PdPt3GeSi [Pmma] by MACE-MPA-0 (machine-learned potential) -> volume per atom 15.3 Å³/atom
GeSe, nanosheet by DFT (PBEsol) -> a 3.939 Å, cell length b 4.057 Å, ⟨d_NN⟩ 2.508 Å, thickness between the outermost atoms 2.650 Å, minimum distance from Se to its nearest neighbors 2.508 Å, first-shell Se bond distance (max.) 2.667 Å